r2SCAN predicts that MgCdZn2Se4 (I-42m) has a total magnetic moment per atom of 0.00 μB per atom.

G0W0 from HSE06 with spin-orbit coupling predicts that CaZnSbH (P4/nmm) has an E_inv (G0W0, negative for inverted bands) of 0.77 eV and a G₀W₀ margin of the topological class of 0.77 eV.